First-principles data

Calculations on the neutral V_Sb defect in BaMg₂Sb₂ (space group I4/mmm) (vs. pure elements, 45 atoms/cell) with vdW-DF-cx (remark: doubtful: it includes the strain energy of another functional's geometry) yield an E_f of 2.80 eV.